Calculated properties

Compound & System & Functional & Remark & Nuclear quadrupole coupling constant C_Q of ¹⁷O [MHz] & Asymmetry parameter η of the electric field gradient tensor \\
\hline
low-density non-crystalline InGaZnO$_{4}$ (mass density 5.24 g/cm³) & O atom (bonded to 1 In and 2 Ga; 3.31 Å from the defect) at an O vacancy holding two H (charge 0; as two H on metals; the missing O was bonded to 2 Ga and 1 Zn; nearest metals Ga at 1.9 Å, Zn at 2.1 Å, Ga at 2.2 Å, In at 3.4 Å and Ga at 3.7 Å) & r2SCAN & such values missed their lab check; a learned potential made the glass & 5.83 & 0.34 \\